Computed values

Within LDA, Ti4Ni4In2BiSb in I-4 is found to have a computed smallest direct gap of 0.449 eV.

Within DD-r2SCANH, ZrSi5C6 in R3 (in the unit cell of TiSi5C6) is found to have a computed smallest direct gap of 2.891 eV.

Within r2SCAN, BeZnS2 in Pmc21 is found to have a computed smallest direct gap of 3.896 eV.

Within GW (G0W0@r2SCAN), Te2Se in P63mc (+3% uniaxial strain along [1-100]) is found to have a computed smallest direct gap of 0.750 eV.